Computed values

Calculations on the (10-10) face of hexagonal WCr2 [P63/mmc] (4.1 Å thin film) with r²SCAN+rVV10 yield a density of states within about 0.2 eV of the Fermi level of 1.110 states/eV per atom.
Calculations on orthorhombic CrAlSe3 [Cmc21] with rVV10 yield a volume of 23.0 Å³/atom.
With vdW-DF2, we obtain for hexagonal Nb2GaN [P63/mmc] a density of states within about 0.4 eV of the Fermi level of 0.506 states/eV per atom.
With HSE, we obtain for the (001) face of monoclinic CsAlSe2 [C2/c] (22.2 Å thin film) an electron affinity of 2.19 eV.
With r²SCAN+SOC, we obtain for LaPtGe2 [Cmcm] a density of states within about 0.2 eV of the Fermi level of 0.347 states/eV per atom.
Calculations on monoclinic Pb5S2SeTe2 [C2/m] with HSE yield a lattice constant a of 14.61 Å, a lattice constant b of 4.397 Å and a lattice constant c of 10.79 Å.
Calculations on a neutral In vacancy (site 1 of 2) in Pd15AuIn4 [P4/mmm] (40-atom cell) with GGA-PBEsol yield a density of states within about 0.4 eV of the Fermi level of 0.893 states/eV per atom.
Calculations on the (110) face of orthorhombic Sc3PdO [Cmcm] (6.4 Å thin film) with HSE (remark: doubtful: it includes the strain energy of another functional's geometry) yield a surface energy of 1.37 J/m2.
With r²SCAN, we obtain for a neutral Cd-on-As antisite in CdSnAs2 [P-4m2] (32-atom cell, from the pure elements) (remark: doubtful) a formation energy of 1.34 eV.
Calculations on a neutral Rh vacancy (site 2 of 3) in La2Rh4ZnGa3 [P-4m2] (30-atom cell) with HISS yield a density of states within about 0.4 eV of the Fermi level of 0.423 states/eV per atom.
Calculations on Au substituting for Pd (site 3 of 3) in Sr2Pd4Ge3Si [P-4m2] (1 in 16) with r²SCAN yield a substitution energy of 0.48 eV.
With HSE, we obtain for the (100) face of tetragonal K2MgGeS4 [I-42m] (7.6 Å thin film) a mean distance to the nearest neighbour of 2.500 Å, a distance between the film's outermost nuclei of 6.450 Å and a shortest distance between two atoms of 2.217 Å.
With HSE, we obtain for monoclinic Ag3TeSe2SF [Cm] a calculated band gap of 1.86 eV.
Calculations on the (110) surface of WMo2Cr [P4/mmm] (8.7 Å film) with GGA-PBEsol yield a work function of 4.75 eV.
Calculations on the Mo(Ni) defect in Cu3Au-type MnNi3 (16.7% Mo doping) with vdW-DF-cx (remark: doubtful) yield a net spin moment of the cell of 6.538 μB and a largest spin moment on one atom of 2.719 μB.
With r²SCAN, we obtain for LuLi4Ag [P6/mmm] a formation energy of 0.02 eV/atom.
Calculations on Cd substituting for Cu in CuInHfSe4 [Imma] (1 in 4) with HSE (remark: doubtful: it includes the strain energy of another functional's geometry) yield a substitution energy of 0.05 eV.
Calculations on the (110) surface of Sr3Al2Ge4 [C2/m] (15.8 Å film) with r²SCAN yield a surface energy of 0.79 J/m2.
With r²SCAN, we obtain for the neutral V(Se) defect (next to 2 As) in triclinic BaAs2Te2Se6 [P-1] (33-atom host supercell, chemical potentials taken from the elemental phases) (remark: doubtful: it includes the strain energy of another functional's geometry) a formation energy of 1.09 eV.
Calculations on a 2D form of monoclinic MgV2O2F8 [C2/m] (3 layers thick) with HSE06+D3(BJ) yield a calculated smallest direct gap of 5.448 eV.
Calculations on the (11-20) face of rhombohedral Ag5Cu3 [R3m] (7.0 Å thin film) with r²SCAN yield a surface energy of 1.11 J/m2.
Calculations on the (001) surface of Ni8ZnSi2 [Immm] (5.3 Å film) with MACE-MPA-0 (machine-learned potential) yield a surface energy of 2.15 J/m2.
With GGA-PBEsol, we obtain for the (001) face of tetragonal GdAg2 [I4/mmm] (13.9 Å thin film) a work function of 4.44 eV.
With rMS-RPBEl, we obtain for orthorhombic Sc2Ir5B4 [Fmmm] a density of states within about 0.4 eV of the Fermi level of 0.286 states/eV per atom.